Calculated properties

DD-RSH-CAM predicts that Nb on the Zr site (NbZr) in ZrO2 (P42/nmc) (remark: this charge state isn't settled) has a nearest-neighbor Nb-O distance (charge state -3) of 2.11 Å and a displacement of Nb from the lattice site in charge state -3 of 0.48 Å.